Simulation summary

FePd6Au5 (Cmmm) by r2SCAN → isotropic aggregate VP 3.868 km s⁻¹, vt (polycrystal) 1.619 km s⁻¹, Debye characteristic temperature from elastic data 217.2 K